{"compound": "niobium iron antimonide half-Heusler", "method": "MS2", "formation energy [eV/atom]": -0.3}
{"compound": "pyrite-type nickel diselenide", "space_group": "Pa-3", "method": "PBEsol", "formation energy [eV/atom]": -0.3, "lab value": "formation enthalpy = -26 kcal/mol (298 K)"}
{"compound": "NiSO4·H2O", "space_group": "C2/c", "method": "PBEsol", "formation energy [eV/atom]": -1.2}
{"compound": "brucite magnesium hydroxide", "method": "BEEF-vdW", "formation energy [eV/atom]": -1.7, "lab value": "formation enthalpy = -924.5 kJ/mol, or -1.9164 eV/atom (brucite, 298 K, calorimetry)"}